Computed values

Task: estimate the r²SCAN on r²SCAN+rVV10 geometries result for a surface Ir atom (bonded to 9 Ir, and to 2 C of the adsorbate; 0.2 Å above the adsorbate-free surface's top heavy atom) beside intact adsorbed hexafluoroacetylacetone (enol) on bare Ir(111) (coverage 0.98 per nm²).
Answer: Bader charge of Ir (ground state) 0.05 e and Bader charge of Ir (with the core hole, counting its charge) -0.11 e

Q: What does r²SCAN+rVV10 give for isolated Ir atom on substrate-free single-layer h-BN with a 21.8° misorientation tilt boundary of pentagons and heptagons having homonuclear B-B bonds (at the site where it settles coming from above)?
A: The Bader charge of Ir is -0.73 e, the Hirshfeld moment of Ir is 0.94 μB, the net spin moment is 1 μB and the shortest Ir-B distance is 1.97 Å.